Computed values

- Ag6NBr3 in Fm-3m: PET-OMat-S (machine-learned potential) atomic volume 23.2 Å³ per atom
- Hf4Ti3N7 in C2/m, -1% uniaxial strain along [010]: DFT (LDA) near-Fermi-level density of states (DOS, window half-width ≈ 0.4 eV) 0.365 states/eV per atom
- InGaS2 in P-6m2, at 2 GPa: PBE+D3(BJ) (remark: doubtful) average high-frequency dielectric constant 7.264
- monoclinic ordered LiCl0.75Br0.25 in C2/m, #12, ε_biax = -1.2% in the (010) plane: DFT-r2SCAN electron effective mass 0.46 m_0
- trigonal ordered SnS0.5Se1.5 in P-3m1, #164, ε_biax = +0.5% in the (0001) plane: LDA (VWN) calculated min. direct gap 0.852 eV
- monoclinic TiVGe2Si2 in C2, #5: DFT (LDA) (remark: doubtful: it includes the strain energy of another functional's geometry) ΔEf -0.47 eV per atom
- rhombohedral Cs6OCl4 in R-3c, #167, ε_biax = -1% in the (0001) plane: DFT-HSE06 calculated bandgap energy 3.12 eV
- tetragonal ordered AlAs0.5Sb0.5 in P4/mmm, #123: DFT-r2SCAN D_calc 4.945 g/cc, mean nearest-neighbour distance 2.752 angstrom, unit cell dimension a 3.910 angstrom, c-axis length 5.504 angstrom, mean As-site bond distance (CN = 6) 2.761 angstrom
- Ge3Si in P3m1, +2.4% biaxial strain in the (0001) plane: DFT-PBEsol (remark: without LO-TO splitting) top zone-centre optical mode 374 cm^-1
- AgScO2 in P3m1: DFT (LDA) D_calc 5.356 g/cc, mean nearest-neighbour distance 1.982 angstrom, unit cell dimension a 3.431 angstrom, c-axis length 5.621 angstrom, mean Sc-site bond distance (CN = 4) 1.979 angstrom
- CSi11 in Cm: DFT-PBE mean C-site bond distance (CN = 4) 2.057 angstrom
- trigonal neodymium oxide in P-3m1, #164: DFT (LDA) calculated bandgap energy 0.00 eV [experiment: band gap 4.6 eV]
- Re4S3Te5 in P3m1: rev-vdW-DF2 near-Fermi-level density of states (DOS, window half-width ≈ 0.4 eV) 0.765 states/eV per atom
- ScRuGe in P-62m: DFT (LDA) ΔEf -0.84 eV per atom
- rhombohedral WRu11 in R32, #155: GFN1-xTB (tight binding) lowest zone-centre optic mode frequency (negative when imaginary) 102.7 cm^-1
- Pd in Fm-3m: PBE+rVV10L elastic stiffness coefficient c44 69.92 GPa [experiment: C44 71.37 GPa (single crystal, 293 K, ultrasonic)]
- cubic KCuO in F-43m, #216: DFT-PBE D_calc 3.922 g/cc, mean nearest-neighbour distance 2.536 angstrom, unit cell dimension a 5.857 angstrom, mean Cu-site bond distance (CN = 4) 2.536 angstrom [experiment: KCuO (KAgO type, I-4m2): density 3.27 g/cm³ (directly measured density)]
- hexagonal AuGaO2 in P63/mmc, #194: DFT-PBEsol (remark: doubtful: it includes the strain energy of another functional's geometry) ΔEf -1.21 eV per atom
- hexagonal EuIr3Ga2 in P6/mmm, #191: PBE+U unit cell dimension a 5.611 angstrom, c-axis length 3.965 angstrom
- orthorhombic TiTa2NbRu4 in Cmmm, #65, pressurized to 8 GPa: DFT-PBE near-Fermi-level density of states (DOS, window half-width ≈ 0.2 eV) 0.884 states/eV per atom
- orthorhombic GaAlNSb in Pmm2, #25: DFT-PBEsol N(EF) 0.312 states/eV per atom, average band velocity magnitude at EF 7.715 10⁵ m/s
- monoclinic FeNi2ZnAl2 in Pm, #6: PET-OMat-S (machine-learned potential) bulk modulus B0 155 GPa
- tetragonal BaPbRu2O6 in P4/mmm, #123: DFT-r2SCAN (remark: doubtful) near-Fermi-level density of states (DOS, window half-width ≈ 0.2 eV) 0.269 states/eV per atom, maximum local spin moment 1.456 Bohr magnetons
- YInSnMoS8 in I-4m2, at 4.5 GPa: vdW-DF2 (remark: doubtful) near-Fermi-level density of states (DOS, window half-width ≈ 0.4 eV) 0.247 states/eV per atom